At the HSE06 level, V_O with 2 added F near the a-Al₂O₃/a-InGaZnO₄ interface (6.6 Å deep in a-InGaZnO₄, measured from interface 2) (remark: one site in one model; includes a wider rearrangement of the stack; not checked against measurements) shows an EB (bound if positive) relative to 2 separate interstitial F atoms at 6.3 Å in a-InGaZnO₄, for EF = E_CBM(a-InGaZnO₄) of 1.85 eV.